DFT results

crystal, case, theory, remark, BE(Si 2p3/2) relative to E_vac of the surface prior to adsorption (single-line experimental calibration) [eV], Si 2p3/2 BE shift from the substrate signal [eV], ΔBE_initial(Si 2p3/2) vs. substrate peak [eV], final-state contribution to the Si 2p3/2 core-level shift relative to the substrate peak [eV]
"Si(100)-(2×1), with one Cl on each dimer atom", "surface Si atom (bonded to Cl and 2 Si, and to O of the adsorbate; 1.9 Å below the adsorbate-free surface's top heavy atom) beside reacted butanal (inserted into a surface Si-Si bond), coverage 0.85 per nm²", r2SCAN ΔSCF on r2SCAN+rVV10 geometries, other products may be lower, 106.39, 1.47, 0.90, 0.57